First-principles data

HSE06 run on zinc-blende YN finished: formation energy = -1.52 eV atom⁻¹ [measured: YN (Fm-3m): formation enthalpy = -71 kcal/mol (298 K)]